Simulation summary

## Bi2Sb2Se3Te3 (C2/m), sheet, 2 layers
PBE+D3(BJ) results
electron affinity χ: 4.6 eV

## monoclinic ordered Hf0.125Zr0.875C (C2/m)
PET-OMat-S (machine-learned potential) results
Voigt–Reuss–Hill shear modulus: 156.7 GPa
Young's modulus (Voigt–Reuss–Hill average): 379.9 GPa
maximum phonon frequency at Γ (simulation cell): 661.9 cm^-1
Voigt-Reuss-Hill Poisson ratio ν_VRH: 0.212
polycrystalline longitudinal sound velocity: 7.670 km/s
S-wave velocity of the polycrystalline material: 4.634 km/s

## TaMoS2Se2 (P3m1), Sc substituting for Ta, 1 in 4
PBE+D3(BJ) results
electronic density of states near the Fermi level (within about 0.4 eV): 0.270 states/eV per atom

## monoclinic ordered In0.5Al0.5Sb0.5P0.5 (Cm)
PET-OMat-S+D3(BJ) (machine-learned potential) results
mean atomic volume: 27 Å3/atom

## orthorhombic Ni4Pt2Si3 (Amm2)
SevenNet-l3i5 (machine-learned potential) results
incompressibility: 171 GPa

## tetragonal Fe2PtNi3 (P4/mmm), (110) surface plane, 7.3 Å film
WC results
remark: doubtful: it includes the strain energy of another functional's geometry
surface energy per unit area: 2.7 J m⁻²

## Mg3Cd (P63/mmc), neutral C interstitial, 24-atom cell
r2SCAN+D3(BJ) results
remark: doubtful
electronic density of states near the Fermi level (within about 0.4 eV): 0.363 states/eV per atom

## B1 ZnO, neutral hydrogen interstitial defect (H_i), 32-atom cell, Zn-rich
RPBE+D3 results
remark: doubtful: it includes the strain energy of another functional's geometry
E_f: 2.1 eV

## rhombohedral ordered Mg0.5Cd0.5TiO3 (R3)
PBEsol results
a-axis lattice constant: 5.156 angstrom
c-axis lattice parameter: 14.24 angstrom

## cubic NiPdSi (F-43m), (110) surface plane, 7.8 Å film
PBEsol results
work function: 4.9 eV

## monoclinic TaNbO5 (Pm), neutral niobium monovacancy (VNb), 28-atom cell
PBEsol results
average outward breathing displacement of the defect's nearest neighbours: 0.346 angstrom
largest atomic shift in the host crystal: 1.376 angstrom

## trigonal YScInN3 (P3m1), neutral indium monovacancy (VIn), 24-atom cell, from the pure elements
PBEsol results
E_f: 5.2 eV

## cubic NiRuCuAl (F-43m)
PBE results
electronic density of states near the Fermi level (within about 0.4 eV): 1.049 states/eV per atom
DOS spin polarization near EF: -33.74 %
largest local magnetic moment (spin contribution): 0.476 μB

## GaAlS3 (P-1), neutral Li interstitial, 30-atom cell, from the pure elements
PBEsol results
E_f: -1.0 eV

## orthorhombic TiTaNbC3 (Imm2), (010) surface plane, 6.6 Å film
PBE results
work function: 3.5 eV

## Ag3Cu3AlSn (Pm)
PBEsol results
electronic density of states near the Fermi level (within about 0.4 eV): 0.281 states/eV per atom